Calculated properties

compound	symmetry	theory	remark	enthalpy of formation [eV atom⁻¹]
Ru2TaW3	Cmmm, orthorhombic	PET-OMat-S (machine-learned potential)	-	0.05
Ba2GeN4Si	I-4, tetragonal	PET-OMAD-S+D3(BJ) (machine-learned potential)	-	-1.02
Cd3Ga2	P-3m1, trigonal	MS-B86bl	-	0.11
CsNa2RbSe2	P4mm, tetragonal	HSE06	doubtful: it includes the strain energy of another functional's geometry	-1.20
Ru3Sb	P63/mmc, hexagonal	MS-B86bl	-	0.21
HgLi2MgN2	R3m, rhombohedral	LDA	-	-0.57
Co2FeCu7	Pm	PBEsol	-	0.07
CrVW	I4mm, tetragonal	RPA@r2SCAN	-	-0.04
As2BaCaCd	Cmc21, orthorhombic	PET-MAD-S 1.6 (machine-learned potential)	-	-1.19
S5Se5Sn2Ti3	P3m1, trigonal	SOGGA	doubtful: it includes the strain energy of another functional's geometry	-0.85
Sr2PtH4	I4/mmm	SevenNet-l3i5 (machine-learned potential)	-	-0.59
BaCa3ClSbTe2	Immm, orthorhombic	r2SCAN	-	-1.85
RhIn2	I4/mcm	r2SCAN	doubtful	-0.42
magnesium silicon nitride	R3m, rhombohedral	RPA@r2SCAN	-	-0.95
AgLa2	P4/mmm, tetragonal	AM05	-	-0.14
Li2S4SiSr	I-42m, tetragonal	r2SCAN	-	-1.60
AuMgZn	Imma, orthorhombic	SCAN+rVV10	doubtful: it includes the strain energy of another functional's geometry	-0.47
In2Pt	I4/mcm, tetragonal	vdW-DF-cx	-	-0.39
AgBaGa3	I4mm, tetragonal	r2SCAN	-	-0.40
Ca2PdPt	Fm-3m, cubic	r2SCAN	-	-0.82
Al4InSb5	I-4, tetragonal	LDA	-	-0.14
PbGe8C	R3m	PET-OMAD-S (machine-learned potential)	-	0.38
As2Ga5Sb3	R-3m, rhombohedral	HSE06	-	0.01
Ga7InSb8	R3m, rhombohedral	LDA	doubtful: it includes the strain energy of another functional's geometry	-0.11